Calculated properties

| crystal | method | remark | interfacial separation [Å] |
|---|---|---|---|
| CuPd(110) on TiSi2(010) (C54 structure) | r²SCAN+rVV10 | - | 1.53 |
| Ni(111) on Ru-ended RuSi(111) (caesium chloride structure) | r²SCAN+rVV10 | - | 1.96 |
| In (101)/X2 oxyorthosilicate-type Y$_2$SiO$_5$ (001) interface | r²SCAN+rVV10 | - | 2.35 |
| W (110)/β-NaFeO2-type LiGaO$_2$ (010) interface | r²SCAN+rVV10 | the interface didn't stay intact | 1.20 |
| Pt (111)/litharge-type PbO (001) interface | r²SCAN+rVV10 | - | 2.47 |
| Ir (111)/fluorite-type BaF$_2$ (110) interface | r²SCAN+rVV10 | - | 2.18 |
| Pd (001)/β-YF3-type YF$_3$ (010) interface | r²SCAN+rVV10 | - | 2.22 |
| Pd (111)/lithiophosphate-type Li$_3$PO$_4$ (010) interface | r²SCAN+rVV10 | - | 2.43 |
| Fe (110)/rock salt-type MgO (001) interface | r²SCAN+rVV10 | - | 2.49 |
| Co(0001) on HfSi(210) (FeB structure) | r²SCAN+rVV10 | - | 1.82 |
| Au (111)/wurtzite-type AlN (11−20) interface | r²SCAN+rVV10 | - | 2.17 |
| Ir (111)/FeB-type TiSi (210) interface | r²SCAN+rVV10 | - | 1.74 |